At the rev-vdW-DF2 level, CH3OH/D0_23-ZrAl3(110) (Al-terminated) shows a minimum bond length from adsorbed-species oxygen to surface aluminum of 2.03 angstrom, an adsorbate C–H bond length of 1.10 angstrom, an adsorbate C–O bond length of 1.46 angstrom and an adsorbate O–H bond length of 0.99 angstrom. According to rev-vdW-DF2, CF2CCHC(CF2)OH on the Al/Cu-terminated (101) facet of the θ phase of CuAl2 has a minimum bond length from adsorbed-species oxygen to surface aluminum of 2.26 angstrom, a minimum bond length from adsorbed-species carbon to surface aluminum of 2.03 angstrom, a minimum bond length from adsorbed-species carbon to surface copper of 2.36 angstrom, an adsorbate O–C bond length of 1.40 angstrom, a maximum C-C bond length within the adsorbate of 1.49 angstrom and a longest intra-adsorbate C-F bond length of 1.41 angstrom. According to rev-vdW-DF2, acac adsorbed on Al-terminated RuAl(100) precovered with 7.4 Al per nm² (1.61 nm² cell, acac: acetylacetonate) has a minimum bond length from adsorbed-species oxygen to surface aluminum of 1.83 angstrom, a minimum bond length from adsorbed-species carbon to surface aluminum of 2.05 angstrom, a maximum C-C bond length within the adsorbate of 1.52 angstrom and a longest intra-adsorbate C-O bond length of 1.49 angstrom. At the rev-vdW-DF2 level, CF2C(O)CC(CF)O adsorbed on η2-CuAl(001) terminated by Al and Cu (axes b < c < a) (remark: some starts fell apart, so it may be short-lived) shows a minimum bond length from adsorbed-species oxygen to surface aluminum of 1.77 angstrom, a minimum bond length from adsorbed-species carbon to surface aluminum of 1.95 angstrom, a minimum bond length from adsorbed-species carbon to surface copper of 2.12 angstrom, a longest intra-adsorbate O-C bond length of 1.36 angstrom, a maximum C-C bond length within the adsorbate of 1.50 angstrom and a longest intra-adsorbate C-F bond length of 1.41 angstrom.